First-principles data

Q: What does scalar-relativistic Hartree-Fock give for an isolated neutral Si–I atom pair (lowest electronic state found, relative to the separate atoms) (remark: not checked against measurements)?
A: The interatomic potential energy U(r) at r = 0.25 Å is 7887.1 eV, the interatomic potential energy U(r) at r = 0.3 Å is 5269.8 eV, the interatomic potential energy U(r) at r = 0.35 Å is 3641.8 eV, the interatomic potential energy U(r) at r = 0.4 Å is 2568.8 eV, the interatomic potential energy U(r) at r = 0.45 Å is 1864.3 eV and the interatomic potential energy U(r) at r = 0.5 Å is 1392.3 eV.

Task: estimate the harmonic transition-state theory on rev-vdW-DF2 result for RuH₂(PF₃)₂* dissociation into RuH₂(PF₃)* and PF₃* on Ru(0001) (remark: this method missed its lab check on barriers; a ligand is bound by another atom than usual; an earlier saddle may be higher).
Answer: 200 °C forward rate constant, log10(k/s⁻¹) 8.3, 300 °C forward rate constant, log10(k/s⁻¹) 9.1 and 400 °C forward rate constant, log10(k/s⁻¹) 9.7

Q: What does optB88-vdW//rev-vdW-DF2 give for the reaction AlClF2* → AlClF* + F* on Al-terminated γ-TiAl(110) (remark: this method puts whole depositions too far uphill)?
A: The energy of reaction with all species adsorbed separately is 0.48 eV.

Task: estimate the optB88-vdW//rev-vdW-DF2 result for scission of SiHCl* into SiH* and Cl* on the (011) face of PtSi terminated by Si (axes b < a < c) (remark: not checked against measurements).
Answer: energy of reaction with all species adsorbed separately -0.35 eV

Task: estimate the transition-state theory on r2SCAN+rVV10 result for the reaction [C4H9S]* + TaCl5 → Cl* + [C4H9S]TaCl4 at a full inhibitor layer of butanethiol (bound by BuSH → C4H9S* + ½ H2; 6.1 per nm²) on clean Cu(111) surface (1.48 nm² cell, gas at 10 Pa) (remark: not checked against measurements; from a constrained structure, not a true saddle; the top may be a constrained point on the way into the layer; with estimated vibrations).
Answer: Arrhenius E_a of the reaction from the adsorbed state at 400 °C 4.42 eV, log10 of the prefactor of the reaction from the adsorbed state in s⁻¹ at 400 °C 12.8, log10 k_fwd (k_fwd in s⁻¹, adsorbed reactant) at 400 °C -20.3 and log10 of the reaction probability at 400 °C -34.2

Q: What does r2SCAN+rVV10 give for the etch step (*Ge)2(*GeH)GeF + HF(g) + NH3(g) → (*Ge)(*GeH)GeF2 + *GeH + NH3(g) (HF breaking the Ge-Ge back bond, with NH3 as the proton's relay) on Ge(100)-(2×1):H with one H per dimer atom (1.28 nm² cell) (remark: the saddle covers only a later part of the step)?
A: The Ge-F distance at the transition state (a bond that the reaction forms) is 1.79 Å, the N-H distance at the transition state (a bond that the reaction forms) is 1.01 Å, the Ge-H distance at the transition state (a bond that the reaction forms) is 1.68 Å, the scissile F–H bond length in the transition structure is 4.56 angstrom, the scissile N–H bond length in the transition structure is 1.56 angstrom and the TS bond distance of the Ge–Ge bond cleaved in the reaction is 3.34 angstrom.

Q: What does r2SCAN + T-matrix and Boltzmann transport give for Ca on Si's site in 4H-SiC in P63mc (4H polytype, quasi-cubic (k) Si site, charge +1, 3 unpaired electrons, no free-carrier scattering, averaged over directions) (remark: this method missed its lab check on dopants that give free carriers; the defect's scattering is probably a little low; leaves out scattering by the defect's spin or reorientation; rough, as it's largely extrapolated to long waves)?
A: The phonon thermal conductivity at 300 K and a defect density of 1 × 10²¹ cm⁻³ is 52.5 W/(m K).

Q: What does hybrid DFT (HSE06) give for a C substitutional on Si neighboring a C substitutional on O (C_Si–C_O) in alpha-quartz silicon(IV) oxide in #154 (charge +1, spin 1/2, about C1 symmetry, nucleus: O with 1 C at 1.28 Å and 1 Si at 1.70 Å, 2.31 Å from the atom with the most spin)?
A: The p contribution to the site's PAW-sphere spin magnetisation is 0.040 electrons.

Task: estimate the HSE06 (partly with r2SCAN force constants) + T-matrix and Boltzmann transport result for a F substitutional on N (F_N) in hexagonal indium mononitride (charge +2, no free-carrier scattering, 1e20 defects/cm³) (remark: the same calculation in r2SCAN missed its lab check on dopants that give free carriers).
Answer: mean phonon-defect scattering rate τ⁻¹ at 0.5 THz from the mass perturbation V_M alone 3.3e-05 ns⁻¹, mean phonon-defect scattering rate τ⁻¹ at 1 THz from the mass perturbation V_M alone 0.00052 ns⁻¹, mean phonon-defect scattering rate τ⁻¹ at 1.5 THz from the mass perturbation V_M alone 0.0026 ns⁻¹, mean phonon-defect scattering rate τ⁻¹ at 2 THz from the mass perturbation V_M alone 0.0083 ns⁻¹, mean phonon-defect scattering rate τ⁻¹ at 3 THz from the mass perturbation V_M alone 0.063 ns⁻¹ and mean phonon-defect scattering rate τ⁻¹ at 4 THz from the mass perturbation V_M alone 0.044 ns⁻¹

Q: What does hybrid DFT (HSE06) give for a Sr substitutional on W (Sr_W) in 2H-tungsten(IV) selenide in #194 (with the pure elements as reservoirs) (remark: not converged with the cell's size; a hybrid suits this metal reservoir poorly; not checked against measurements)?
A: The formation energy (E_F = E_g/2) is 2.74 eV, the equilibrium charge state for a mid-gap Fermi level is -1 e and the formation energy at the VBM for charge state -1 is 3.50 eV.

Task: estimate the PBE0-D3(BJ)//ωB97X-D3(BJ) result for the vapor-phase conversion of Zn(CH₃)₂ and BH₃ into ZnH(CH₃) and BH₂CH₃ by exchange of ligands (remark: not checked against measurements).
Answer: ΔH_r(T = 298 K) -31.6 kJ mol⁻¹

Q: What does a collision-limit estimate on ωB97M(2)//PBE0-D3(BJ) give for the gas-phase reaction Ca(allyl)2 → Ca(allyl) + allyl (remark: not checked against measurements)?
A: The log10 of the upper-bound first-order rate constant (s⁻¹) in the high-pressure limit at 200 °C is -7.7, the log10 of the upper-bound first-order rate constant (s⁻¹) in the high-pressure limit at 300 °C is -3.0 and the log10 of the upper-bound first-order rate constant (s⁻¹) in the high-pressure limit at 400 °C is 0.2.

Q: What does r2SCAN+rVV10 give for the reaction Si-O + HCl → Si-Cl + H-O of one molecule with one Si-O bond in organosilicate glass (SiCOH) with CH2 as a quarter of its bridges (modelled as Si32C16O48H32) (at one 1.63 Å bond picked as typical, with the attacked Si bonded to 3 O and 1 C, and the leaving O to 2 Si at an angle of 140° to the bond, before the molecule comes) (remark: the glass is a bond-switching model)?
A: The Bader charge on Si at the site of attack is 3.15 e and the AIM charge on the departing oxygen atom is -1.64 e.

Q: What does HSE06 (partly with r2SCAN force constants) + T-matrix and Boltzmann transport give for a Fe substitutional on In (Fe_In) in IGZO in #160 (ordered model, charge +2, 3 unpaired electrons, no free-carrier scattering, averaged over directions) (remark: the same calculation in r2SCAN missed its lab check on dopants that give free carriers; the defect's scattering is probably a little low; leaves out scattering by the defect's spin or reorientation; the change in the bonds probably reaches beyond the atoms calculated; the real, disordered material conducts heat much less well)?
A: The defect concentration for a 10% reduction in lattice thermal conductivity at 300 K is 4.3e+19 cm⁻³ and the defect concentration for a 50% reduction in lattice thermal conductivity at 300 K is 8.3e+20 cm⁻³.

Task: estimate the r2SCAN on HSE06 geometries result for an As substitutional on O (As_O) in β-gallium sesquioxide in #12 (charge +2, spin 1/2, on the O site with 3 Ga at a mean 1.91 Å, about C1 symmetry, nucleus: O with 4 Ga at 1.89 to 2.14 Å, 3.03 Å from the atom with the most spin) (remark: this charge is never the stable one; in a test radical the isotropic part was over 25% off the all-electron value).
Answer: isotropic hyperfine parameter a for ¹⁷O -17.7 MHz and ¹⁷O anisotropic hfi parameter (A∥ − a)/2 -5.88 MHz

Q: What does r2SCAN+rVV10 give for one Fe atom on free-standing pristine monolayer 1T-HfSe2 (at the transition state for passing through)?
A: The atom-to-midplane distance of the sheet is 0.34 angstrom, the Bader charge of Fe is 0.13 e, the Hirshfeld-partitioned spin magnetization on Fe is 2.26 μB, the total spin moment M_tot is 2 μB, the minimum Fe–Se distance is 2.25 angstrom and the minimum Fe–Hf distance is 2.52 angstrom.